Simulation summary

WMoTe4 (Cmm2), sheet, 3 layers by rev-vdW-DF2 (remark: doubtful) → directionally averaged hole effective mass (harmonic mean) 0.517 mₑ
WSTe (Imm2) by rVV10 → directionally averaged hole effective mass (harmonic mean) 1.184 mₑ
NaBTiO₄ (I-4) by r²SCAN+D3(BJ)-ATM (remark: doubtful) → directionally averaged hole effective mass (harmonic mean) 3.707 mₑ
HfSeHBr (R3m) by rev-vdW-DF2 → directionally averaged hole effective mass (harmonic mean) 0.692 mₑ
BaSr₂La₄O₉ (R3) by PBEsol (remark: doubtful) → directionally averaged hole effective mass (harmonic mean) 1.850 mₑ
TaO₂I (Cmcm), 2D sheet, 2 layers by rev-vdW-DF2 → directionally averaged hole effective mass (harmonic mean) 0.622 mₑ
Mg₃HgTe₃Se (R3m) by r²SCAN → directionally averaged hole effective mass (harmonic mean) 0.343 mₑ, shear modulus (VRH average) 14.46 GPa, Young's modulus (Voigt–Reuss–Hill average) 38.61 GPa, energy of mixing ΔE_mix (reference states: Mg₃HgTe₄ and Mg₃HgSe₄, both in space group P-43m) 9.539 meV per atom, Hill-averaged Poisson ratio 0.336, v_L (polycrystal) 3.512 km/s
KTlCl2 (R3m) by r²SCAN (remark: doubtful) → directionally averaged hole effective mass (harmonic mean) 1.583 mₑ
MgBrAt (C2/m) by HSEsol (remark: doubtful) → directionally averaged hole effective mass (harmonic mean) 0.617 mₑ
Y₅ScN₆ (C2/m) by GLLB-SC → directionally averaged hole effective mass (harmonic mean) 0.446 mₑ
C₃NH₅Br (P-1), 2D sheet, 1 layer by rVV10 (remark: doubtful: two programs disagree under rVV10) → directionally averaged hole effective mass (harmonic mean) 3.592 mₑ
Na₃Cu₃P₂Se₈ (P1) by PBEsol+D3 (remark: doubtful) → directionally averaged hole effective mass (harmonic mean) 1.081 mₑ
CsRb₃Ag₂PAs (Pm) by PBEsol → directionally averaged hole effective mass (harmonic mean) 1.568 mₑ, energy of mixing ΔE_mix (reference states: Cs₄Ag₂PAs and Rb₄Ag₂PAs, both in space group Amm2) 4.710 meV per atom
BeZn₃TeS₃ (R3m) by PBEsol → directionally averaged hole effective mass (harmonic mean) 0.379 mₑ, shear modulus (VRH average) 34.95 GPa, Young's modulus (Voigt–Reuss–Hill average) 90.26 GPa, largest normal-mode wavenumber at the simulation cell's Brillouin-zone center 506.4 cm-1, energy of mixing ΔE_mix (reference states: BeZn₃Te₄ and BeZn₃S₄, both in space group P-43m) 57.41 meV per atom, Hill-averaged Poisson ratio 0.291
Hf₂TiSnS₈ (C2/m), 2D sheet, 1 layer by rVV10 → directionally averaged hole effective mass (harmonic mean) 0.357 mₑ
KHg₂AlS₄ (I222) by LDA → directionally averaged hole effective mass (harmonic mean) 1.319 mₑ